| Crystal | Case | Method | Remark | Result |
|---|---|---|---|---|
| amorphous SiO2 with 4.1 F atoms/nm² | Hf atom (in C4H12HfO4; bonded to 4 O, and to O of the surface) of reacted Hf(OMe)4 (split into C3H9HfO3 (on O) and CH3O (on Si)), coverage 0.69 × 10¹⁴ cm⁻² | PBEsol ΔSCF on r2SCAN+rVV10 geometries | its lab check passed, but had no case like this; one small patch, and a learned potential made the glass; the surface is metastable, as it has a lower form; its calibration, in a metal, may not carry over; other products may be lower; less sure for a transition metal in a compound | Hf 4f7/2 BE (vs. E_vac of the adsorbate-free surface, one-point calibration to experiment) 21.64 eV |
| a-InGaZnO4 (cooling rate 270 K/ps) | In atom (bonded to 5 O; to 4 O without the defect; 2.86 Å from the defect) at interstitial H (charge -1; as a hydroxyl; nearest metals Ga at 2.3 Å, Ga at 2.6 Å, In at 2.9 Å, Ga at 2.9 Å and Zn at 3.0 Å) | LAK on r2SCAN geometries | such values missed their lab check, which had only other elements; a learned potential made the glass; metals trap two of the electrons, and in HSE06 such forms are almost never as stable as charge +1; includes a lasting rearrangement of the glass | C_Q(¹¹⁵In) 192 MHz |